## Cu2RuY8(100) surface (No. 12), 8.1 Å thick layer
DFT (PBEsol) results
surface energy: 1.28 J/m²

## Ga5CuPd6(001) surface (No. 10), 6.1 Å thick layer
HSE06 hybrid DFT results
remark: doubtful: it includes the strain energy of another functional's geometry
surface energy: 1.06 J/m²